Simulation summary

| compound | case | method | remark | net spin on the atom (in its Voronoi cell) [electrons] |
|---|---|---|---|---|
| 4H-SiC | (O_C–Va_Si) defect complex, 4H polytype, charge +1, spin 3/2, on the hexagonal site of C and the quasi-cubic site of Si, about Cs symmetry, nucleus: Si with 4 C at 1.85 to 1.89 Å, 1.85 Å from the atom with the most spin, mean of 4 alike | r²SCAN on HSE06 geometries | a state with opposed spins is lower; not HSE06's ground state | 0.009 |
| diamond cubic Si | (Au_Si–N_Si) defect complex, charge +1, spin 1/2, about C1 symmetry, nucleus: Si with 4 Si at 2.32 to 2.36 Å, 6.09 Å from the atom with the most spin | DD-PBE0 on HSE06 geometries | - | 0.040 |